Computed values

Crystal  Space group  Case  Theory  Result
VRu3  -  (111) film, about 9 Å thick, with Ir for the outermost Ru  MS-B86bl  WF 4.98 eV
iron chromium sulfide  C2/m  (001) facet, 15.3 Å film  CHGNet 0.3.0 (machine-learned potential)  γ_surf 1.28 J m-2